Calculated properties

We ran PBEsol on Ba-substituted Pbca ZrO2 (antipolar orthorhombic), Ba/(all cations) = 3.12%, compensating O vacancy site fraction = 1.56% (coherent with the (111) plane of the polar phase at +1% biaxial strain, in its own most stable orientation, one SQS supercell (Zr31BaO63)) (remark: not checked against measurements) and found that its theoretical band gap (counting any defect levels) is 3.66 eV. We ran r2SCAN+rVV10 on the reaction Hf-O + HBr → Hf-Br + H-O of one molecule with one Hf-O bond in non-crystalline HfO2 (at one 2.21 Å bond picked for a low transition state, with the attacked Hf bonded to 7 O, and the leaving O to 3 Hf at angles of 93° and 122° to the bond, before the molecule comes) (remark: a learned potential made the glass) and found that its Bader charge of the attacked Hf is 2.66 e and its Bader charge of the leaving O is -1.29 e. We ran ωB97M-V/SMD//B3LYP-D4 on the aqueous cleavage of the Si-F bond of Si(OSiH3)3-F (a cluster model of fluorinated SiO2) by HO2⁻ (keeping its O-O bond) (3 additional explicit water molecules, 1 M etchant, associative mechanism) (remark: this method missed its lab check) and found that its Gibbs energy barrier at 25 °C (largest rise from the reactants or any minimum reached first) is 26.7 kJ/mol and its log10 of the Eyring rate per bond in s⁻¹ (25 °C, 1 mol/L of etchant) is 8.1. When the gas-phase dissociation HfCp2Br⁺ → HfCpBr⁺ + Cp is calculated with ωB97M-V//ωB97X-D3(BJ) (remark: not checked against measurements), the dissociation energy at 0 K is 5.20 eV. When the gas-phase dissociation TiCpMe2 → TiMe2 + Cp is calculated with CCSD(T)//ωB97X-D3(BJ) (remark: not checked against measurements), the bond dissociation energy at 0 K is 4.44 eV. When H-WSTe on WSe2 (bilayer, AbA BaB, S-W-Te bottom to top) (site letters run upward, cations lowercase and anions uppercase, layers constrained to equal in-plane lattice constants) is calculated with rev-vdW-DF2 with spin-orbit coupling (remark: not checked against measurements), the theoretical band gap is 0.43 eV. We ran optB88-vdW//rev-vdW-DF2 on the reaction SiCl3I* → SiCl2I* + Cl* on Ni-terminated δ-Ni2Si(100) (axes b < a < c) (remark: the same calculation in rev-vdW-DF2 missed its lab check; the saddle is mainly another motion than the bond's breaking) and found that its activation barrier from the adsorbed reactant is 0.35 eV and its energy of the transition state relative to the gas-phase reactant is -1.00 eV. When Ru_4 cluster supported on a MoS2 monolayer (most stable configuration found, no reaction with the surface) is calculated with PBEsol (remark: the same calculation in r2SCAN+rVV10 missed its lab check), the binding energy per atom against isolated adatoms (positive if bound) is 1.29 eV, the energy to detach one atom as an isolated adatom is 1.79 eV, the energy per atom relative to the bulk metal is 2.72 eV and the binding energy per atom against free atoms (positive if bound) is 5.05 eV.